At the r²SCAN with semicore states level, an O atom (bonded to 1 In, 2 Ga and 1 Zn at 1.86 to 2.25 Å) in amorphous In-Ga-Zn oxide (In:Ga:Zn = 4:2:3) (defect-free, quenched sample 6) (remark: such values missed their lab check; a learned potential made the glass) shows a quadrupole coupling C_Q of ¹⁷O of -2.37 MHz.
At the r²SCAN + Kubo-Greenwood on PBEsol geometries level, C atoms randomly occupying interstitial sites in rhodium aluminide [No. 221] (concentration of 11.8 per 100 host sites, no thermal vibrations, isotropic average) (remark: not checked against measurements; a cell changed shape, which a film might not allow; not fully relaxed) shows a residual resistivity of 140 μΩ cm and a residual resistivity per defect concentration of 12 μΩ cm per % of sites.